Simulation summary

| Compound | Symmetry | Case | Method | Remark | Result |
|---|---|---|---|---|---|
| β-Y₂Si₂O₇ | C2/m | - | r2SCAN | - | wavenumber of the most intense infrared band 909 1/cm; highest infrared intensity among the vibrational modes 2088 km/mol; total infrared intensity 9431 km/mol; largest ω_LO among the polar modes 1146 1/cm |
| GeSiO4 | P3121 | holes | r2SCAN + SOC | The holes are so heavy that they may hop rather than move in bands, which the calculation assumes | Seebeck coefficient at 900 K and a carrier concentration of 1e+18 cm⁻³ 883 μV K⁻¹; Seebeck coefficient at 900 K and a carrier concentration of 1e+19 cm⁻³ 685 μV K⁻¹; Seebeck coefficient at 900 K and a carrier concentration of 1e+20 cm⁻³ 486 μV K⁻¹; Seebeck coefficient at 900 K and a carrier concentration of 1e+21 cm⁻³ 288 μV K⁻¹ |